{"formula": "Bi1 In1 Na2 Se4", "sg": "P2/m", "xc": "TM", "calculated widest gap near the Fermi level [eV]": 0.830, "calculated gap between filled and empty levels [eV]": 0.830}
{"formula": "chalcopyrite magnesium silicon phosphide", "sg": "I-42d", "xc": "HSE06 hybrid DFT", "lattice constant a [Å]": 5.711, "lattice constant c [Å]": 10.16, "lab value": "a = 5.721 Å (chalcopyrite, 298 K)"}
{"formula": "Ti3VC2P2", "sg": "P3m1", "case": "neutral P-on-C antisite (next to 3 Ti and 3 V), 32-atom cell, from the pure elements", "xc": "GGA-PBEsol", "defect formation energy [eV]": 0.36}
{"formula": "Ge2 Ir1 Mg1 Sr1", "sg": "I-4m2", "case": "lead incorporated on the germanium sublattice (Pb(Ge)), 1 in 10", "xc": "HSE06 hybrid DFT", "substitution energy [eV]": 0.87}
{"formula": "(110)-oriented Co1 Ti4 Zn3 surface", "sg": "P4/mmm", "case": "10.7 Å film", "xc": "r2SCAN meta-GGA", "remark": "doubtful", "surface energy [J/m2]": 1.66}
{"formula": "(110)-oriented Au2 Cs1 Rb1 surface", "sg": "Amm2", "case": "12.1 Å film", "xc": "HSE06 hybrid DFT", "calculated smallest direct gap [eV]": 0.924}
{"formula": "Hf3 S3 Se7 Sn2", "sg": "P3m1", "case": "neutral vacant sulfur site (Va(S)) (site 2 of 3), 45-atom cell", "xc": "rVV10", "remark": "doubtful", "net spin moment of the cell [μB]": 0.152, "largest spin moment on one atom [μB]": 0.022}
{"formula": "GeSi5", "sg": "R3", "case": "neutral Ge vacancy (site 2 of 2), 48-atom cell", "xc": "HSE06 hybrid DFT", "remark": "doubtful", "net spin moment of the cell [μB]": 0.250, "largest spin moment on one atom [μB]": 0.025}